Computed values

According to r²SCAN+rVV10, W2Re2S4Te3Se (Pm, #6) has a magnetization M of 0.0 Bohr magnetons per atom.
At the r2SCAN meta-GGA level, LaZnSbO (P4/nmm, #129) shows a V/N of 21 Å3/atom.